Calculated properties

1. triclinic V2TaWGe8 [P-1]: HSE12 volume 14.8 Å^3/atom
2. rhombohedral Mg2AuN [R3m]: r2SCAN electronic DOS in a window of about ±0.2 eV centered on the Fermi energy 0.147 states/eV per atom
3. tetragonal Y2PtAg [P4/mmm]: HISS electronic DOS in a window of about ±0.2 eV centered on the Fermi energy 0.531 states/eV per atom, mean carrier speed at the Fermi energy 7.171 10⁵ m/s
4. HfTa2C3 [P-3m1]: HSE12s theoretical band gap 0.00 eV
5. tetragonal Co4Si [I4/m], -1.5% strain applied along the [001] axis: PBEsol (remark: without LO-TO splitting) highest phonon wavenumber at q = 0 (without LO–TO splitting) 332 cm^-1
6. trigonal SrMg2H6 [P-31m], (11-20)-plane biaxial strain: -0.75%: r2SCAN strain energy Es 0.314 meV per atom, direction-averaged in-plane stress σip (positive for tension) -0.520 GPa
7. tetragonal Ba4H4At3Cl [I4mm]: PBEsol theoretical band gap 2.69 eV
8. NaTiFeBiO6 [R3]: HSE06 electronic DOS in a window of about ±0.4 eV centered on the Fermi energy 0.167 states/eV per atom, spin polarisation in the vicinity of the Fermi level 95.93 %, largest local spin magnetic moment μ_spin 3.696 Bohr magnetons
9. In3BN2As2 [Cm]: PBEsol (remark: without LO-TO splitting) highest phonon wavenumber at q = 0 (without LO–TO splitting) 868 cm^-1
10. trigonal Y3HfAl8 [P3m1]: r2SCAN+SOC theoretical band gap 0.00 eV
11. cubic ZrPd3B [Pm-3m]: HSE06 heat of formation -0.44 eV per atom
12. tetragonal BaMg2As2 [I4/mmm]: PBEsol (remark: doubtful) c-axis lattice thermal conductivity at 300 K 1.468 W/mK
13. trigonal ordered Ta0.5Nb0.5S [P-31m]: PET-OMat-S (machine-learned potential) arithmetic mean of the Voigt and Reuss shear moduli 103.3 GPa, Young's modulus E in the Hill approximation 260.8 GPa, maximum phonon frequency at Γ (simulation cell) 383.6 cm^-1, mixing energy relative to NbS and TaS in the P63/mmc structure -0.731 meV per atom, Hill-averaged Poisson ratio 0.262, longitudinal sound speed in the polycrystalline material 5.953 km s⁻¹
14. orthorhombic Zr5Cd [Cmmm]: r2SCAN (remark: doubtful: the average over energy may be far from the value at the Fermi level itself, and can even change the other way) electronic DOS in a window of about ±0.2 eV centered on the Fermi energy 1.081 states/eV per atom
15. orthorhombic Rb2CdO2 [Ibam], at the lattice parameters of Rb2ZnO2: r2SCANh theoretical minimum vertical band gap 3.125 eV
16. tetragonal TiCoAl [I4mm]: HSE06 heat of formation -0.28 eV per atom